Calculated properties

We ran DFT (r2SCAN) on a dilute Ir dopant in hexagonal Sc3CoGa5 in P-62m, no. 189 (remark: it replaces Co; with a chemical potential of -0.62 eV for the replaced atom) and found that its dissolution energy from the elemental solute is -2.03 eV.

We ran DFT (r2SCAN) on a dilute Pd dopant in tetragonal ErCu4Al8 in I4/mmm, no. 139 (remark: it replaces Cu; with a chemical potential of -0.63 eV for the replaced atom) and found that its dissolution energy from the elemental solute is -2.21 eV.

We ran DFT (r2SCAN) on a dilute Ni dopant in rock-salt TaC in Fm-3m, no. 225 (remark: it replaces C; with a chemical potential of -0.36 eV for the replaced atom) and found that its dissolution energy from the elemental solute is 1.90 eV.

When dilute nitrogen-site oxygen in hexagonal TaN in P-62m, no. 189 is calculated with DFT (r2SCAN) (remark: with a chemical potential of -2.33 eV for the replaced atom), the dissolution energy from the elemental solute is -2.97 eV.

When dilute boron-site oxygen in tetragonal Nb3B2 in P4/mbm, no. 127 is calculated with DFT (r2SCAN) (remark: with a chemical potential of -1.78 eV for the replaced atom), the dissolution energy from the elemental solute is -1.95 eV.

We ran DFT (r2SCAN) on a dilute Al dopant in cubic Ta4C3N in Pm-3m, no. 221 (remark: it replaces Ta; with a chemical potential of -1.38 eV for the replaced atom) and found that its dissolution energy from the elemental solute is -0.57 eV.

We ran DFT (r2SCAN) on a dilute Ca dopant in Heusler Co2MnSi (remark: it replaces Mn; with a chemical potential of -1.0 eV for the replaced atom) and found that its dissolution energy from the elemental solute is 2.10 eV.

We ran DFT (r2SCAN) on a dilute Cu solute in Y3Rh in Pnma (remark: it replaces Rh; with a chemical potential of -2.08 eV for the replaced atom) and found that its dissolution energy from the elemental solute is -0.42 eV.

When a dilute Al dopant in η-Ti4Ni2O is calculated with DFT (r2SCAN) (remark: it replaces Ti; with a chemical potential of -0.5 eV for the replaced atom), the dissolution energy from the elemental solute is -0.91 eV.

When a dilute La dopant in cubic Nb in Im-3m, no. 229 is calculated with DFT (r2SCAN) (remark: it replaces Nb), the dissolution energy from the elemental solute is 1.87 eV, the solution energy E_sol at solute saturation is 1.87 eV, the solute relaxation volume is 8.6 Å³ per solute atom and the vacancy–solute binding energy at the most strongly binding neighbor site is 1.53 eV.

We ran DFT (r2SCAN) on a dilute P dopant in ε-Fe5Al8 (remark: it replaces Al; with a chemical potential of -0.25 eV for the replaced atom) and found that its dissolution energy from the elemental solute is 0.08 eV.

We ran DFT (r2SCAN) on dilute oxygen-site nitrogen in tetragonal Ti6C2O in P42/mnm, no. 136 (remark: with a chemical potential of -6.04 eV for the replaced atom) and found that its dissolution energy from the elemental solute is -4.33 eV.